Calculations on Tl<sub>3</sub>Y<sub>2</sub>AcTe<sub>6</sub> (C2/m, monoclinic) with HSE06 hybrid DFT yield an average distance from Ac to its 6 nearest neighbors of 3.302 angstrom and an average distance from Y to its 6 nearest neighbors of 3.115 angstrom.